First-principles data

According to DFT-r2SCAN, a Gd-for-Pb substitution (Gd$_{Pb}$) in lead zirconium titanium oxide Pb$_{2}$ZrTiO$_{6}$ [R3m, rhombohedral] (at the 3a Wyckoff position with 9 O nearest neighbours, average distance 2.77 Å) has a Bader charge on Gd for defect charge state q = +1 of 2.24 e.